BeMn$_3$Te$_4$ (space group No. 156) was studied in PBEsol+DMFT (remark: not the ground state), where its maximum long-time d-shell magnetic moment in the paramagnetic phase equals 4.803 Bohr magnetons and its largest instantaneous d-electron local moment equals 4.823 Bohr magnetons.
Within PBEsol+DMFT, NiO (space group No. 63) is found to have a maximum long-time d-shell magnetic moment in the paramagnetic phase of 1.875 Bohr magnetons and a largest instantaneous d-electron local moment of 1.907 Bohr magnetons.
Sr$_2$Ca$_2$Ru$_4$SiGe$_3$ (space group No. 107) ((001) in-plane biaxial strain of +2.4%, no out-of-plane cell relaxation) was studied in PBEsol+DMFT, where its maximum long-time d-shell magnetic moment in the paramagnetic phase equals 0.000 Bohr magnetons, its largest instantaneous d-electron local moment equals 1.405 Bohr magnetons and its mass enhancement m*/m equals 1.070.
Ta2Mn2Ir3Rh (space group Fmmm) was studied in PBEsol+DMFT, where its maximum long-time d-shell magnetic moment in the paramagnetic phase equals 2.207 Bohr magnetons and its largest instantaneous d-electron local moment equals 2.790 Bohr magnetons.
PtPd$_2$Mg (space group No. 123) was studied in PBEsol+DMFT, where its maximum long-time d-shell magnetic moment in the paramagnetic phase equals 0.044 Bohr magnetons, its largest instantaneous d-electron local moment equals 0.615 Bohr magnetons and its mass enhancement m*/m equals 1.038.
Within PBEsol+DMFT, BaCaNi (space group No. 11) (uniaxially strained by +1% along [100]) is found to have a maximum long-time d-shell magnetic moment in the paramagnetic phase of 0.081 Bohr magnetons, a largest instantaneous d-electron local moment of 0.884 Bohr magnetons and a mass enhancement m*/m of 1.141.
Within PBEsol+DMFT, NbTaC (space group No. 11) is found to have a maximum long-time d-shell magnetic moment in the paramagnetic phase of 0.000 Bohr magnetons, a largest instantaneous d-electron local moment of 1.680 Bohr magnetons and a mass enhancement m*/m of 1.044.
WNbC (space group No. 164) was studied in PBEsol+DMFT, where its maximum long-time d-shell magnetic moment in the paramagnetic phase equals 0.025 Bohr magnetons, its largest instantaneous d-electron local moment equals 1.684 Bohr magnetons and its mass enhancement m*/m equals 1.040.
HfTi$_2$InC (space group No. 123) was studied in PBEsol+DMFT, where its maximum long-time d-shell magnetic moment in the paramagnetic phase equals 0.239 Bohr magnetons, its largest instantaneous d-electron local moment equals 1.610 Bohr magnetons and its mass enhancement m*/m equals 1.255.
HfTiZrSn (space group No. 99) (lattice fixed to that of HfTiNbSn) was studied in PBEsol+DMFT, where its maximum long-time d-shell magnetic moment in the paramagnetic phase equals 0.228 Bohr magnetons, its largest instantaneous d-electron local moment equals 1.663 Bohr magnetons and its mass enhancement m*/m equals 1.084.
NbIrSi (space group F-43m) was studied in PBEsol+DMFT, where its maximum long-time d-shell magnetic moment in the paramagnetic phase equals 0.041 Bohr magnetons and its largest instantaneous d-electron local moment equals 1.683 Bohr magnetons.
Within PBEsol+DMFT, CoNiAg (space group Imm2) (on the lattice of CoNiCu) is found to have a maximum long-time d-shell magnetic moment in the paramagnetic phase of 1.143 Bohr magnetons, a largest instantaneous d-electron local moment of 1.661 Bohr magnetons and a mass enhancement m*/m of 2.768.
Y$_2$NiZn (space group No. 123) (lattice fixed to that of Y$_2$AuZn) was studied in PBEsol+DMFT, where its maximum long-time d-shell magnetic moment in the paramagnetic phase equals 0.100 Bohr magnetons, its largest instantaneous d-electron local moment equals 1.024 Bohr magnetons and its mass enhancement m*/m equals 1.133.
Within PBEsol+DMFT, α-Sr2VO4 (space group I4/mmm) (+3% biaxial strain in the (001) plane) is found to have a maximum long-time d-shell magnetic moment in the paramagnetic phase of 0.770 Bohr magnetons, a largest instantaneous d-electron local moment of 1.567 Bohr magnetons and a mass enhancement m*/m of 2.246.
NbCo$_2$Zn (space group No. 225) (ε$_{biax}$ = +2.4% in the (001) plane) was studied in PBEsol+DMFT, where its maximum long-time d-shell magnetic moment in the paramagnetic phase equals 0.365 Bohr magnetons, its largest instantaneous d-electron local moment equals 1.736 Bohr magnetons and its mass enhancement m*/m equals 1.678.
Within PBEsol+DMFT, Fe$_2$Ni (space group No. 65) is found to have a maximum long-time d-shell magnetic moment in the paramagnetic phase of 1.723 Bohr magnetons and a largest instantaneous d-electron local moment of 2.337 Bohr magnetons.
W$_2$RhC (space group No. 194) was studied in PBEsol+DMFT, where its maximum long-time d-shell magnetic moment in the paramagnetic phase equals 0.098 Bohr magnetons, its largest instantaneous d-electron local moment equals 1.281 Bohr magnetons and its mass enhancement m*/m equals 1.081.
NbW2CN2 (space group Cm) was studied in PBEsol+DMFT, where its maximum long-time d-shell magnetic moment in the paramagnetic phase equals 0.015 Bohr magnetons, its largest instantaneous d-electron local moment equals 1.587 Bohr magnetons and its mass enhancement m*/m equals 1.019.
Within PBEsol+DMFT, ZrVB$_4$ (space group No. 191) is found to have a maximum long-time d-shell magnetic moment in the paramagnetic phase of 0.152 Bohr magnetons, a largest instantaneous d-electron local moment of 1.779 Bohr magnetons and a mass enhancement m*/m of 1.154.
Ti$_2$TaW$_5$ (space group No. 12) was studied in PBEsol+DMFT, where its maximum long-time d-shell magnetic moment in the paramagnetic phase equals 0.157 Bohr magnetons, its largest instantaneous d-electron local moment equals 1.592 Bohr magnetons and its mass enhancement m*/m equals 1.063.
HfTiSi (space group No. 129) was studied in PBEsol+DMFT, where its maximum long-time d-shell magnetic moment in the paramagnetic phase equals 0.276 Bohr magnetons, its largest instantaneous d-electron local moment equals 1.654 Bohr magnetons and its mass enhancement m*/m equals 1.224.
TiAu$_5$ (space group No. 65) (P = 10 GPa) was studied in PBEsol+DMFT, where its maximum long-time d-shell magnetic moment in the paramagnetic phase equals 0.619 Bohr magnetons, its largest instantaneous d-electron local moment equals 1.718 Bohr magnetons and its mass enhancement m*/m equals 1.429.
Within PBEsol+DMFT, Ni$_5$SiAs (space group No. 123) is found to have a maximum long-time d-shell magnetic moment in the paramagnetic phase of 0.058 Bohr magnetons, a largest instantaneous d-electron local moment of 0.997 Bohr magnetons and a mass enhancement m*/m of 1.331.
Within PBEsol+DMFT, MgMnCo$_2$ (space group No. 123) (ε$_{biax}$ = -1.5% in the (001) plane) is found to have a maximum long-time d-shell magnetic moment in the paramagnetic phase of 2.717 Bohr magnetons and a largest instantaneous d-electron local moment of 3.095 Bohr magnetons.